Simulation summary

[RPBE ΔSCF on r²SCAN+rVV10 geometries] uncovered (111) face of iridium, Pt atom (in C8H13Pt; bonded to 4 C, and to 3 Ir of the surface) of the adsorbed product of the step Pt(MeCp)Me3 → Pt(MeCp)Me2* + Me*, coverage 0.98 per nm² (remark: not checked against measurements; the product may have lower forms; less sure for a transition metal in a compound): core-level Pt 4f7/2 binding-energy shift (relative to Pt bonded to 8 C in gaseous Pt(MeCp)Me3, after adding the adsorbate-free surface's work function) = -1.38 eV
[DFT (PBEsol)] Q³ α-cristobalite SiO2(101) surface (4.9 SiOH nm⁻²), band of the antisymmetric C-H stretch of CH3 bonded to C (2 modes per cell) at the reacting site after the step O-H* + Ru(EtCp)(dmpd) → O-Ru(EtCp)* + Hdmpd (dmpd = 2,4-dimethylpentadienyl), 1.6 nm² cell (remark: the product may have lower forms): mean length of the stretching bonds = 1.103 Å
[r2SCAN meta-GGA] monoclinic ZrO2 (space group P21/c), migration of the Al interstitial, path: the lowest for long-range travel within one plane, charge +3 (remark: not checked against measurements): migration barrier at a hydrostatic volume change of -1.5% = 2.206 eV, migration barrier at a hydrostatic volume change of +1.5% = 2.283 eV, migration barrier at +2% biaxial strain in the (001) plane = 2.054 eV, migration barrier at -1% strain under uniaxial stress along [100] = 2.167 eV, migration barrier at +1% strain under uniaxial stress along [100] = 2.348 eV
[ωB97X-D3(BJ)] gaseous CuH2⁻, singlet, anion of: copper dihydride: Cu-H distance (center to ligand) = 1.581 Å, H-Cu-H angle = 180 degrees
[HSE06 on r²SCAN geometries] Ga2O3 (amorphous), O atom (bonded to 3 Ga; 3.18 Å from the defect) at interstitial H (charge +1; as a hydroxyl; nearest metals Ga at 2.4 Å, Ga at 2.6 Å, Ga at 2.6 Å, Ga at 3.1 Å and Ga at 3.4 Å) (remark: such values missed their lab check; a learned potential made the glass; includes a lasting rearrangement of the glass): quadrupole coupling C_Q of ¹⁷O = 5.38 MHz
[scalar-relativistic PBE0] selenium–rhenium neutral-atom pair in isolation, lowest electronic state found, relative to the separate atoms (remark: not checked against measurements; lacks spin-orbit coupling, which matters here): interaction energy (1.6 Å apart) = 9.532 eV, interaction energy (1.8 Å apart) = 0.988 eV, interaction energy (2 Å apart) = -2.361 eV, interaction energy (2.2 Å apart) = -3.384 eV
[RPBE-D3//r²SCAN+rVV10] MoO2Cl2 on the fully Si–H terminated 4H-SiC(0001) surface, coverage 1.02 per nm², intact (remark: not checked against measurements): adsorption energy (negative if bound) = -0.36 eV
[r²SCAN on HSE06 geometries] α-GaN, Al-N pair (Al_Ga–N_i), charge +1, spin 1, about Cs symmetry, nucleus: N with 1 N at 1.26 Å and 2 Ga at 1.96 Å, part of the defect and with the most spin: quadrupole coupling eQVzz/h of ¹⁴N = 0.63 MHz, net spin on the atom (in its Voronoi cell) = 0.800 electrons